Calculated properties

| Formula | Symmetry | Method | E_surf [J m⁻²] | Work function Φ [eV] |
|---|---|---|---|---|
| Sr3Cu8Sn4 | P63mc | r²SCAN, for its lowest face | 0.85 | 3.30 |
| Zr3O2 | R-3m, rhombohedral | r²SCAN+rVV10, for its lowest face | 1.19 | 4.10 |